DFT results

| Formula | Space group | Case | Theory | Calculated bandgap [eV] |
|---|---|---|---|---|
| Cd1 Hg1 Se2 | R3m, No. 160 | - | r2SCANh | 0.53 |
| O7 Si2 Sr1 Zr1 | C2, No. 5 | (001) plane strained biaxially by +2%, remaining dimensions unchanged | LDA | 4.37 |
| Al2 Cu2 S3 Te1 | C2, No. 5 | (100) biaxial strain, ε = +1.5% | DSH | 2.88 |
| As1 Sb1 Se2 Te1 | Cm, No. 8 | - | HSE06+D3(BJ) | 0.76 |
| LaRuNAs | P4/nmm | - | BEEF-vdW | 0.00 |
| NaLa2TaO6 | P21/c | +0.75% shear strain between [010] and [100] | DD-RSH-CAM | 7.11 |
| Mo2 S1 Se7 W2 | Cm, No. 8 | -1.5% axial strain along [001] at fixed cross-section | r2SCAN+D3(BJ) | 1.00 |
| Al4 Mg1 Y1 | F-43m, No. 216 | - | HSE06 | 0.00 |
| C3 Nb2 Ti2 | R3m, No. 160 | constrained to the Nb2V2C3 lattice | rev-vdW-DF2 | 0.00 |
| Cd1 Pb3 S1 Te3 | Amm2, No. 38 | constrained to the Pb3ZnSTe3 lattice | GLLB-SC | 1.14 |
| C2 Sc1 | P6/mmm, No. 191 | constrained to the ScB2 lattice | HSE03 | 0.00 |
| Ga1 In2 Lu2 N5 | R-3m, No. 166 | - | TPSS | 1.10 |